{"formula": "clean (10-10) surface of InN", "case": "reaction N2H4(g) → NH2* + NH2* (dissociative adsorption; NH2 goes to the N atom and NH2 to the In atom) at two bonded surface atoms (bare In and bare N), 1.61 nm² cell", "xc": "r2SCAN+rVV10", "remark": "not checked against measurements", "adsorption energy before reaction (negative if bound) [eV]": -1.92, "reaction energy with the separated reactants as the zero of energy, to the product [eV]": -2.18}
{"formula": "zincblende InP", "sg": "F-43m", "case": "P-Cd pair (P_{In}–Cd_{In}), charge +1, atom: Cd with 4 P at 2.52 to 2.67 Å, part of the defect", "xc": "HSE06 ΔSCF on r2SCAN geometries", "remark": "such values missed their lab check, which had only other elements; one k-point can split like atoms by about 0.3 eV", "Cd 3d BE shift referenced to the cadmium-on-indium defect with charge -1 [eV]": 0.62}
{"formula": "single Nb atom on freestanding 1H-MoSe2 monolayer with one Se vacancy in the top Se layer", "xc": "HSE06+rVV10 on r2SCAN+rVV10 geometries", "remark": "the same calculation in r2SCAN+rVV10 missed its lab check; the highest hop lies on one face, not in the crossing", "energy at the penetration transition state, referenced to the free atom [eV]": -2.08, "transition-state energy for passing through the sheet, relative to an adatom on the pristine sheet [eV]": 0.19}
{"formula": "AlN(0001) slab with a mixed top termination of 75% Al–NH2 and 25% Al–NH3", "case": "F atom (no bond to the surface; accepting 2 H bonds from N) of reacted ClF3 (split into ClF2 (with no bond to the surface) and F (on H)), coverage 1.00 per nm²", "xc": "HSE06 ΔSCF on r2SCAN+rVV10 geometries", "remark": "its lab check passed, but had no case like this; the slab has an unscreened polarization field; the slab's own field lowers the top's lines by roughly 0.55 eV against the substrate's; other products may be lower", "E_B(F 1s) (adsorbate-free surface E_vac = 0, calibrated to one experimental line) [eV]": 686.61}
{"formula": "amorphous phase of SnO2", "case": "one H2 molecule, at one cell's bottleneck, in a ring of 4 Sn and 4 O atoms, centred 1.57 Å from the nearest atom of the undisturbed glass, closest contact H to O 1.82 Å", "xc": "r2SCAN on r2SCAN+rVV10 geometries", "remark": "not checked against measurements; a learned potential made the glass; bonds of the glass change; for the intact gas, which may also react with the glass", "permeation energy barrier ΔE_perm (top of the easiest pathway through the glass, with the free gas as zero) [eV]": 2.09, "diffusion barrier (highest point on the lowest-barrier path through the glass, relative to the lowest-energy site) [eV]": 1.76}
{"formula": "2H-WSe2", "case": "P-N pair (P_{Se}–N_{Se}), 2H polytype, at the measured lattice, charge 0, C1 symmetry", "xc": "GGA-PBEsol", "mean N–W distance (defect N to 3 W neighbours) [Å]": 1.994, "mean P–W distance (defect P to 3 W neighbours) [Å]": 2.418}
{"formula": "zincblende GaP", "sg": "F-43m", "case": "Zr-on-Ga substitution (Zr_{Ga}), in its lowest form at each charge", "xc": "HSE06 hybrid DFT", "remark": "not checked against measurements", "E(+/0) - E_VBM [eV]": 1.30, "shift per unit pressure of the (+1/0) defect level measured from the valence band edge, E_T − E_V [meV/GPa]": -5, "d[E_C − ε(+1/0)]/dP [meV/GPa]": -15}
{"formula": "Ta-site La in amorphous Ta40W35Si25", "case": "mean over sites", "xc": "r2SCAN meta-GGA", "remark": "not checked against measurements; a learned potential made the glass; only 2 sites gave a value", "substitutional defect formation energy (bulk La and bulk Ta reservoirs) [eV]": 3.20}
{"formula": "a-In-Zn-O (cation ratio In:Zn = 2:1)", "case": "Zn atom (bonded to 4 O at 1.93 to 2.04 Å), defect-free, quenched sample 8", "xc": "HSE06 on r2SCAN geometries", "remark": "such values missed their lab check; a learned potential made the glass", "⁶⁷Zn NQCC (C_Q) [MHz]": 33.1}
{"formula": "TiN(111) capped by a complete NH layer at the positions of the next N layer", "case": "band of the Mo-N stretch of N bonded to Mo and three Ti (mixed with the symmetric Ti-N stretch of N bonded to Mo and three Ti; one mode per cell) at the reacting site after the step N-H* + MoO2Cl2 → N-MoO2Cl* + HCl, 0.9 nm² cell", "xc": "r2SCAN+rVV10", "remark": "such values missed their lab check in r2SCAN+rVV10; an idealized termination; the product may have lower forms", "harmonic wavenumber [cm⁻¹]": 799, "harmonic wavenumber ν̃ of the deuterated analogue (D instead of H) [cm⁻¹]": 787}
{"formula": "zincblende BN", "case": "vacancy-Be pair (V_{N}–Be_{B}), charge +1, spin 1/2, about C3v symmetry, nucleus: B with 4 N at 1.55 to 1.57 Å, 2.57 Å from the atom with the most spin, mean of 3 alike, the higher in isotropic coupling's size of 2 such", "xc": "PBEsol on HSE06 geometries", "isotropic hyperfine parameter a for ¹¹B [MHz]": 3.22, "A_dip(¹¹B) (A∥ = A_iso + 2A_dip) [MHz]": 0.68, "Voronoi atomic spin population ρ [electrons]": 0.004}
{"formula": "fluorine incorporated interstitially at the coincidence phase boundary between Si-terminated, (111)-oriented CoSi2 and (0001)-oriented ruthenium", "case": "one solute atom per 0.86 nm², matched at 7:13 surface cells, rotated by 5.2°, Ru strained by 2% and 2%", "xc": "GGA-PBEsol", "remark": "the same calculation in r2SCAN missed its lab check; an idealized interface, with no sites tried inside the Ru; the conductor would break within itself first", "effect of solute on work of separation, per solute atom, Rice-Wang (positive = cohesion-enhancing, negative = embrittling), CoSi2-side fracture surface carrying the solute [eV]": -2.72}
{"formula": "hexagonal La2O3", "sg": "P-3m1", "case": "interstitial H next to interstitial H, charge 0, C2h symmetry, local vibrational mode: the 3rd highest of 4, mainly a rattling of the whole H2 molecule", "xc": "RPBE at r2SCAN's lattice", "harmonic wavenumber [cm⁻¹]": 708}
{"formula": "baddeleyite (ZrO2)", "case": "Co-on-Zr substitution (Co_{Zr}), charge +1, spin 2, about C1 symmetry, nucleus: O with 1 Co at 2.19 Å and 2 Zr at 2.25 to 2.28 Å, 2.19 Å from the atom with the most spin", "xc": "HSE06 hybrid DFT", "remark": "a lower, rearranged state exists; the ground state is unsure", "oxygen-17 hyperfine interaction tensor eigenvalue closest to zero [MHz]": 1.97, "¹⁷O A-tensor eigenvalue of intermediate magnitude [MHz]": 13.1, "¹⁷O HFC principal value A_ii (greatest in magnitude) [MHz]": -84.8, "core-polarisation term of the isotropic ¹⁷O HFCC [MHz]": 30.3}
{"formula": "α-cristobalite-type SiO2(101) with a surface NH2 concentration of 4.9 × 10¹⁸ m⁻²", "case": "C atom (in C4H10AlO; bonded to H, O and 2 C) of the adsorbed product of the step N-H* + AlMe2(OiPr) → N-AlMe(OiPr)* + CH4, coverage 0.61 per nm²", "xc": "HSE06 ΔSCF on r2SCAN+rVV10 geometries", "remark": "its lab check passed, but had no case like this; one of several forms of this termination; the surface is metastable, as it has a lower form; the product may have lower forms", "E_B(C 1s) (adsorbate-free surface E_vac = 0, calibrated to one experimental line) [eV]": 290.44}
{"formula": "Si0.5Ge0.5(100) with Si–Ge dimers carrying OH on Si and H on Ge, on alternate sides of the row", "case": "etch step (*GeH)(*Si)2Si(OH) + H2O(g) → (*Si)2Si(OH)2 + *GeH2 (H2O breaking the Si-Ge dimer bond), at a site where one Si atom starts bonded to O at 1.66, Si at 2.35, Si at 2.37, Ge at 2.47 Å, 1.22 nm² cell", "xc": "rev-vdW-DF2//r2SCAN+rVV10", "remark": "r2SCAN+rVV10 missed its lab check on barriers; one random arrangement of the alloy", "activation barrier relative to the adsorbed state [eV]": 1.26, "ΔE_TS (relative to the separated reactants) [eV]": 0.67, "activation energy of the reverse reaction [eV]": 1.59}